HfCu<sub>2</sub> (P6/mmm) | DFT-r2SCAN | bulk modulus B: 142 GPa